First-principles data

non-crystalline InGaZnO₄, O atom (bonded to 1 Ga and 2 Zn; 2.82 Å from the defect) at interstitial H (charge -1; as H on metal; nearest metals In at 1.8 Å, Zn at 2.0 Å, Ga at 2.9 Å, Ga at 3.0 Å and Ga at 3.2 Å) by LAK on r²SCAN geometries (remark: such values missed their lab check; a learned potential made the glass; usually not the lowest form at this charge; includes a lasting rearrangement of the glass) => quadrupole coupling C_Q of ¹⁷O 3.34 MHz